DFT results

Compound & Space group & Case & Functional & Remark & Result \\
\hline
Ca5N3 & C2/m & - & r2SCAN+rVV10 & - & shear modulus 31 GPa; Young's modulus 78 GPa \\
trigonal Co$_9$Fe$_2$Ru & P$\bar{3}$m1 & (10$\bar{1}$1) surface plane & DFT (r2SCAN) & - & work function 4.69 eV \\
monoclinic Pt$_2$Zn & P2/m & (113) surface plane & DFT (r2SCAN) & - & surface energy 1.53 J/m² \\
CuGe2 & Fm-3m & dilute P solute & DFT (r2SCAN) & - & heat of solution of P 0.18 eV; heat of solution of P at saturation 0.55 eV; change of volume by one atom of P -1.8 Å³; excess of the heat at saturation over that from the element 0.37 eV \\
orthorhombic AlCoNb & Cmcm & - & DFT-PBEsol & - & formation energy -0.38 eV per atom \\
RbF & P63/mmc & - & DD-RSH-CAM with spin-orbit coupling & - & theoretical excess of the least direct gap over the band gap by DD-RSH-CAM 0.00 eV \\
monoclinic Al$_{24}$Pt$_9$Y$_4$ & C2/m & (20$\bar{1}$) surface plane & DFT (r2SCAN) & - & surface energy 1.62 J/m² \\
InTaO4 & P4/m & - & DFT (r2SCAN) & - & magnetic moment 0.00 μB per atom \\
tetragonal GaIr$_2$SbTa$_2$ & I$\bar{4}$2d & (112) surface plane & r2SCAN+rVV10 & may be polar & surface energy 2.30 J/m² \\
monoclinic ordered W$_{0.5}$Mo$_{0.5}$Te$_{0.5}$Se$_{1.5}$ & Pm & - & hybrid DFT (HSE06) & - & theoretical band gap 1.08 eV \\
skippenite (Bi$_2$Se$_2$Te) & - & point defect $\mathrm{V_{Bi}}$[0] & r2SCAN+rVV10 & - & change of the net moment by a vacancy 1 μB \\
tetragonal Ag$_2$BeSe$_4$Si & I$\bar{4}$ & - & r2SCAN+rVV10 & - & shear modulus 15 GPa; Young's modulus 42 GPa \\
tetragonal NbPt$_3$Ti & I4mm & - & DFT-PBEsol & - & shear modulus 105 GPa; Young's modulus 275 GPa \\
β1-NiZn & - & - & DFT (r2SCAN) & - & density 8.91 g/cm³; energy above competing phases -51 meV/atom; cohesive energy 3.32 eV/atom; states at Fermi level 0.27 per eV per atom \\
orthorhombic GdO$_3$Ti & - & (121) surface plane & DFT (r2SCAN) & - & surface energy 1.36 J/m² \\
tetragonal AlMg$_2$Te$_4$Tl & I$\bar{4}$2m & - & r2SCAN+rVV10 & - & volume 32.5 Å³ per atom \\